compound & case & method & remark & +1/-1 trap level above the germanium valence band edge [eV] \\
\hline
regular Ge-Ge bond plus added hydrogen in the near-interface region of GeO2-covered Ge(001) (model 2) & 0.0 Å into the Ge from interface 1 & TASK & one site in one model; the passivant doesn't stay bonded at the defect; the same calculation in HSE06 missed its lab check & 0.67 \\